Crystal; Symmetry; System; measured; Theory; Remark; Result
Ge1 Pb4 Sn1; P3m1; -; -; AM05; -; DOS near EF (about ±0.4 eV) 0.298 states/eV per atom
Al4 Ir1 Rh3; P4/mmm; -; -; r2SCAN meta-GGA; -; bulk modulus K 223 GPa
Ge3 Sn1 Te4; R-3m; -; -; N12; -; enthalpy of formation -0.09 eV atom⁻¹
Al1 Bi2 Fe1 O6; P4/mmm; -; -; GGA-PBEsol; doubtful; volume 10.7 Å³ per atom
Cd1 Ge1 K2; Cmcm; under 1 GPa; -; HSE06 hybrid DFT; -; "distance from potassium to the furthest atom in its first coordination sphere 4.355 Å; volume strain εV -5.272 %"
4H-silver; -; uniaxially strained by -2% along [11-20]; -; DFT-LDA; -; "DOS near EF (about ±0.2 eV) 0.276 states/eV per atom; mean Fermi velocity ⟨vF⟩ 13.64 10⁵ m/s; energy relative to the unstrained structure 2.691 meV/atom; uniaxial stress (tension positive) -2.997 GPa"
Ca2 Te3 Y1; P-3m1; -; -; r2SCAN meta-GGA; -; "C33 75.65 GPa; C44 39.47 GPa; Poisson's ratio (Voigt–Reuss–Hill average) 0.243; isotropic aggregate VP 4.197 km s⁻¹; transverse sound velocity vt of the polycrystalline aggregate 2.445 km s⁻¹; Debye temperature derived from elastic moduli 256.8 K"
O8 Ti3 Zr1; Pm; uniaxially strained by +2.4% along [010], zero transverse strain; -; r2SCAN+rVV10; -; orientationally averaged effective hole mass (harmonic average) 1.513 m₀
O3 Pb1 Zn2; Immm; under 5 GPa; -; r2SCAN+D3(BJ); -; computed energy gap 2.10 eV
Ba3 Cd1 O4; Cmmm; fixed Ba3SrO4 cell; -; MGGAC; -; electron band mass 0.37 m₀
H6 Rb2 Si1; Fm-3m; (111)-plane biaxial strain: -2%; -; HSE06 hybrid DFT; -; electron band mass 0.44 m₀
Mo3 Ta4; C2/m; (001)-plane biaxial strain: -1%; -; EAM (force field); -; volume 16.7 Å³ per atom
Cs2 H1 K1 O8 Se2; C2/m; -; -; GGA-PBEsol; doubtful; orientationally averaged effective hole mass (harmonic average) 5.162 m₀
Ge1 O8 Rb2 Se2; R-3m; -; -; GGA-PBEsol; -; enthalpy of formation -1.14 eV atom⁻¹
87R-SiC; R3m; +2.4% biaxial strain in the (0001) plane; unstrained SiC (alpha, wurtzite, P63mc): hole mass = 1 m_e (300 K); r2SCAN+D4; doubtful: the result may have an error that comes from the set-up or the analysis; orientationally averaged effective hole mass (harmonic average) 0.577 m₀
C3H12AlN; R3m; under 3 GPa; -; PBEsol+D3(BJ)+SOC; -; computed energy gap 5.05 eV
C16H4Cl4N4; P-1; +1% biaxial strain in the (001) plane, other dimensions held; -; rVV10; -; "energy relative to the unstrained structure 0.343 meV/atom; ⟨σ∥⟩ (tension positive) 0.436 GPa"
Al2 As1 Ga4 N3 P2; R3; +2.4% biaxial strain parallel to (0001), zero out-of-plane strain; -; BLYP; -; DOS near EF (about ±0.4 eV) 0.081 states/eV per atom
Ba3 Nb4 O15 Pb2; P3m1; -; -; GGA-PBEsol; -; electron band mass 0.80 m₀
Ag2 Al1 Cu1 Se4; I-4; -; -; r2SCAN meta-GGA; -; DOS near EF (about ±0.2 eV) 0.765 states/eV per atom
Ba1 Mn1 O8 Sb2; C2/m; ↑↑↓ spin order; -; GAM; -; "maximum local spin moment 2.972 Bohr magnetons; E − E(FM start) -4.933 meV per Mn atom"
MgGa2Se3Te; P1; P1 order with 42% unlike pairs; -; HSE06 hybrid DFT; -; enthalpy of formation -0.83 eV atom⁻¹
K3 Nb1 O2 S1 Se1; Cmm2; -; -; HSE06 hybrid DFT; -; E − E(Cm ordering) 1.828 meV/atom
Cs2 S2 Se1; Cmc2_1; -; -; r2SCAN meta-GGA; -; enthalpy of formation -1.00 eV atom⁻¹
carbon disulfide; P4_2/mnm; -; -; DD-r2SCANH; -; computed Eg (direct) 5.783 eV
Ga8 Ge1 O4 Si3; C2; (100)-plane biaxial strain: +3%; -; GGA-PBEsol; -; volume 17.2 Å³ per atom
TiTaNb3; Fmm2; on the lattice of TiTaW3; -; r2SCAN meta-GGA; -; "mean nearest-neighbor separation 2.744 Å; average distance from the Nb site to its first coordination shell 2.860 Å"
Co1 Ni1 Si2 V2; P-4m2; -; -; GGA-PBEsol; doubtful; magnetic moment per atom 0.06 μB per atom
Ni7 Ta2; C2/m; -; -; r2SCAN meta-GGA; -; enthalpy of formation -0.28 eV atom⁻¹
Ba2ZnAl; Imm2; -2.25% biaxial strain in the (100) plane, other dimensions held; -; r2SCAN+SOC; doubtful: the k-mesh, or the interpolation on it, may be too coarse; "DOS near EF (about ±0.2 eV) 0.751 states/eV per atom; mean Fermi velocity ⟨vF⟩ 3.794 10⁵ m/s"
B2 Ti1 Zr1; P2_1/c; -; -; PET-OMat-S (machine-learned potential); -; volume 12.2 Å³ per atom
C3 Si5; P-4m2; under 3 GPa; -; TPSS; -; volume 11.7 Å³ per atom